non-crystalline SiOₓ of composition x = 1.5 (Si44O66 cell), reaction Si-O + H2O → Si-OH + H-O of one molecule with one Si-O bond, one representative site, d(Si–O) = 1.6 Å, ∠Si–O–Si = 156°, attacked Si bound to 4 O, leaving O to 2 Si
functional: rev-vdW-DF2 on r2SCAN+rVV10 geometries
remark: barely checked against measurements; the glass is a bond-switching model; probably about 0.2 eV too low, to judge by coupled cluster on molecules; the attacked bond doesn't fully break; a higher saddle may lie on the way
transition state energy ETS (referenced to the free gas and pristine glass): 1.27 eV
activation energy relative to the molecule's lowest-energy state next to the bond: 1.18 eV

bare Cu(111), reaction C4H10N* + H2 → BuNH2 + H* at a full inhibitor layer of butylamine (bound by BuNH2 → C4H10N* + ½ H2; 6.1 per nm²), 1.48 nm² cell
functional: RPBE//r2SCAN+rVV10
remark: r2SCAN+rVV10 missed its lab check on layers' densities and losses; a higher saddle may lie on the way; an unconfirmed saddle; the saddle may be that of another motion
ΔETS (vs. separated reactants): 1.12 eV
max ΔE‡ from a minimum on the path: 0.18 eV

SiBCN (amorphous, 8 at% H, model formula Si28B24N54C8H10), reaction Si-C + NH3 → Si-NH2 + H-C of one molecule with one Si-C bond, mean of representative bonds, n = 3
functional: r2SCAN on r2SCAN+rVV10 geometries
remark: barely checked against measurements; the glass is a bond-switching model; this glass's gap and easiest reactions may be those of defects; probably about 0.2 eV too low, to judge by coupled cluster on molecules; many such bonds gave no path; at some sites the attacked bond doesn't fully break; the search may have missed a lower form; at some sites a higher saddle may lie on the way; at some sites the H passes by way of another atom
transition state energy ETS (referenced to the free gas and pristine glass): 5.31 eV

amorphous HfO2 with 6.7 OH/nm², reaction O-H* + Ru(EtCp)2 → O-Ru(EtCp)* + EtCpH (Ru(EtCp)2 = bis(ethylcyclopentadienyl)ruthenium) at a full inhibitor layer of butanethiol (bound by BuSH + OH* → C4H9S* + H2O; 3.3 per nm²), less one molecule per cell,, lateral cell area: 1.19 nm²
functional: rev-vdW-DF2//r2SCAN+rVV10
remark: not checked against measurements; a lower path may exist; one patch of a glass that a learned potential made
ΔETS (vs. separated reactants): 1.28 eV
surface reaction barrier starting from the adsorbed state: 2.27 eV
ΔETS, inhibited minus uninhibited surface, each at its best site: 0.46 eV

amorphous Si3N4 with 4.3×10¹⁴ cm⁻² NH2 and 4.3×10¹⁴ cm⁻² NH, reaction [C5H9O2]* + Hf(NMe2)4 → NMe2* + [C5H9O2]Hf(NMe2)3 (Hf(NMe2)4 = tetrakis(dimethylamido)hafnium) at a full inhibitor layer of pivalic acid (bound by tBuCOOH + NH2* → C5H9O2* + NH3; 3.4 per nm²), less one molecule per cell,, lateral cell area: 1.16 nm²
functional: rev-vdW-DF2//r2SCAN+rVV10
remark: not checked against measurements; from a constrained structure, not a true saddle; its edge-sharing tetrahedra may be unusually reactive; one patch of a glass that a learned potential made; the slab has a lower form
ΔETS (vs. separated reactants): 3.10 eV
surface reaction barrier starting from the adsorbed state: 3.82 eV

amorphous WO3 slab with a surface OH density of 4.1 per nm², modeling the native oxide on tungsten, reaction O-H* + MoO2Cl2 → O-MoO2Cl* + HCl at a full inhibitor layer of acetic acid (bound by AcOH + OH* → C2H3O2* + H2O; 3.4 per nm²), lateral cell area: 1.46 nm²
functional: HSE06-D3(BJ)//r2SCAN+rVV10
remark: not checked against measurements; an unconfirmed saddle; one patch of a glass that a learned potential made
ΔETS (vs. separated reactants): 0.68 eV
surface reaction barrier starting from the adsorbed state: 1.73 eV
ΔETS, inhibited minus uninhibited surface, each at its best site: 1.00 eV

amorphous SiO2 with 4.1 OH per nm², reaction O-H* + HfCp2Me2 → O-Hf(C5H5)2Me* + CH4 (HfCp2Me2 = bis(cyclopentadienyl)dimethylhafnium) at a full inhibitor layer of butylphosphonic acid (bound by BuPO3H2 + OH* → PC4H10O3* + H2O; 3.4 per nm²), less one molecule per cell,, 1.45 nm² cell
functional: ωB97M-V//r2SCAN+rVV10
remark: not checked against measurements; a higher saddle may lie on the way; one patch of a glass that a learned potential made; the slab has a lower form
ΔETS (vs. separated reactants): 0.00 eV
surface reaction barrier starting from the adsorbed state: 0.92 eV
ΔETS, inhibited minus uninhibited surface, each at its best site: 0.65 eV

pristine C54-TiSi2(001), reaction Hf(NMe2)4 → C8H23HfN4* + H* (by C-H scission; Hf(NMe2)4 = tetrakis(dimethylamido)hafnium) at a full inhibitor layer of pyridine (bound by pyridine → C5H4N* + H*; 3.8 per nm²), lateral cell area: 1.57 nm²
functional: optB88-vdW//r2SCAN+rVV10
remark: not checked against measurements; the slab has a lower form
ΔETS (vs. separated reactants): 1.47 eV
surface reaction barrier starting from the adsorbed state: 2.40 eV
ΔETS, inhibited minus uninhibited surface, each at its best site: 3.78 eV
energy change of reaction from isolated reactants to adsorbed products: 0.55 eV

a-SiC:H with 42 at.% H (modeled as Si40C44H60), reaction Si-Si + HF → Si-F + H-Si of one molecule with one Si-Si bond, for one 2.21 Å bond taken as typical, with Si (coordinated to 3 C and 1 Si, at 88°, 100° and 115° to the bond) displaced from the attacked Si (coordinated to 1 H, 2 C and 1 Si)
functional: PBE0-D3(BJ) on r2SCAN+rVV10 geometries
remark: barely checked against measurements; the glass is a bond-switching model; other bonds change too; probably about 0.2 eV too low, to judge by coupled cluster on molecules; the attacked bond doesn't fully break
transition state energy ETS (referenced to the free gas and pristine glass): 1.77 eV
activation energy relative to the molecule's lowest-energy state next to the bond: 2.10 eV

amorphous Al2O3 with 7.2 OH/nm², reaction Mo(CO)6 → Mo(CO)5* + CO at a full inhibitor layer of benzenethiol (bound by PhSH + OH* → C6H5S* + H2O; 2.7 per nm²), less one molecule per cell,, lateral cell area: 1.11 nm²
functional: optB88-vdW//r2SCAN+rVV10
remark: not checked against measurements; one patch of a glass that a learned potential made; the slab has a lower form
ΔETS (vs. separated reactants): 0.68 eV
surface reaction barrier starting from the adsorbed state: 1.50 eV
energy change of reaction from isolated reactants to adsorbed products: 0.37 eV
reaction energy between isolated reactants and isolated products: 0.47 eV

bare W(110), reaction Mo(cht)(CO)3 → Mo(cht)(CO)2* + CO* (Mo(cht)(CO)3 = tricarbonyl(cycloheptatriene)molybdenum) at a full inhibitor layer of bis(dimethylamino)dimethylsilane (bound by SiMe2(NMe2)2 → SiC4H12N* + C2H6N*; 1.3 per nm²), 1.48 nm² cell
functional: r2SCAN+rVV10
remark: not checked against measurements; from a constrained structure, not a true saddle; the inhibitors move aside, over an unknown barrier; the top may be a constrained point on the way into the layer
ΔETS (vs. separated reactants): 0.83 eV
ΔETS, inhibited minus uninhibited surface, each at its best site: 6.90 eV

bare TiN(100) slab, reaction Ru(C6H6)(chd) → Ru(chd)* + C6H6* (and then C6H6 leaves to the gas; Ru(C6H6)(chd) = (benzene)(1,3-cyclohexadiene)ruthenium), lateral cell area: 1.16 nm²
functional: rev-vdW-DF2//r2SCAN+rVV10
remark: r2SCAN+rVV10 missed its lab check on barriers; a higher saddle may lie on the way
ΔETS (vs. separated reactants): -0.69 eV

clean (110) surface of molybdenum, reaction MoCl5 → MoCl4* + Cl* at a full inhibitor layer of ethanethiol (bound by EtSH → C2H5S* + ½ H2; 5.9 per nm²), less one molecule per cell,, lateral cell area: 1.54 nm²
functional: r2SCAN+rVV10
remark: not checked against measurements; an unconfirmed saddle; the inhibitors move aside, over an unknown barrier
ΔETS (vs. separated reactants): -3.83 eV
surface reaction barrier starting from the adsorbed state: 0.12 eV

hydroxylated m-ZrO2(-111) with 4.5 bridging OH/nm², reaction O-H* + SiMe3(NMe2) → O-SiMe3* + HNMe2 (SiMe3(NMe2) = (dimethylamino)trimethylsilane), lateral cell area: 1.33 nm²
functional: rev-vdW-DF2//r2SCAN+rVV10
remark: r2SCAN+rVV10 missed its lab check on barriers
ΔETS (vs. separated reactants): -0.15 eV

clean (0001) surface of ruthenium, reaction HfCl4 → HfCl3* + Cl* at a full inhibitor layer of pyridine (bound by pyridine → pyridine*; 2.5 per nm²), less one molecule per cell,, lateral cell area: 1.57 nm²
functional: optB88-vdW//r2SCAN+rVV10
remark: not checked against measurements; an unconfirmed saddle; the inhibitors move aside, over an unknown barrier
ΔETS (vs. separated reactants): -1.89 eV
surface reaction barrier starting from the adsorbed state: 0.81 eV
ΔETS, inhibited minus uninhibited surface, each at its best site: 0.36 eV

hydrogenated amorphous silicon carbonitride (SiCN:H) with 21% H (modelled as Si46N32C26H28), reaction Si-C + HF → Si-F + H-C of one molecule with one Si-C bond, at one 1.91 Å bond picked for a low product, with the attacked Si bonded to 2 N and 2 C, and the leaving C to 1 H and 3 Si at angles of 84°, 114° and 122° to the bond
functional: r2SCAN on r2SCAN+rVV10 geometries
remark: barely checked against measurements; the glass is a bond-switching model; this glass's gap and easiest reactions may be those of defects; probably about 0.2 eV too low, to judge by coupled cluster on molecules
transition state energy ETS (referenced to the free gas and pristine glass): 0.82 eV
activation energy relative to the molecule's lowest-energy state next to the bond: 1.36 eV